Calculated properties

HSE06 hybrid DFT gives In5P3Sb2 [Imm2] (+4.5% biaxial strain in the (001) plane, other dimensions held) a computed band gap of 0.00 eV. PET-MAD-S 1.6 (machine-learned potential) gives Pb4Ge7C5 [Pm] a volume of 19.9 Å³/atom.